First-principles data

Task: estimate the SOGGA11 result for V2Ru [P-3m1].
Answer: DOS within ~0.2 eV of EF 0.845 states/eV per atom and average vF 3.843 10⁵ m/s

Task: estimate the MGGAC result for tetragonal Fe₅PtCoNi₃ [P4mm] ((001)-plane biaxial strain: -1.6%).
Answer: DOS within ~0.2 eV of EF 0.666 states/eV per atom, spin polarization around the Fermi energy -60.04 % and maximum atom-resolved spin moment 2.979 Bohr magnetons